Calculated properties

When BaCu2Se4 [I41/a] is calculated with DFT (PBEsol), the formation enthalpy is -0.56 eV atom⁻¹.
When ZrSnSe2Te2 [P-3m1] is calculated with rev-vdW-DF2, the formation enthalpy is -0.69 eV atom⁻¹.
We ran DFT (PBEsol) on SrPb2Sb2 [R-3m] and found that its formation enthalpy is -0.42 eV atom⁻¹.
We ran MS2 on NaBeAs [P4/nmm] (remark: doubtful: it includes the strain energy of another functional's geometry) and found that its formation enthalpy is -0.44 eV atom⁻¹.
When MnFeCo3Ni2Pd [C2/m] is calculated with DFT (r2SCAN), the formation enthalpy is -0.07 eV atom⁻¹.
We ran DFT (r2SCAN) on Co7Ni2Cu [P3m1] (remark: doubtful: it includes the strain energy of another functional's geometry) and found that its formation enthalpy is 0.01 eV atom⁻¹.
When In3Ga2As2Sb3 [R3m] is calculated with DFT (PBEsol), the formation enthalpy is -0.07 eV atom⁻¹.
We ran vdW-DF3-opt1 on Pb4Hg4Se2Te3S3 [Pm] (remark: doubtful: it includes the strain energy of another functional's geometry) and found that its formation enthalpy is -0.27 eV atom⁻¹.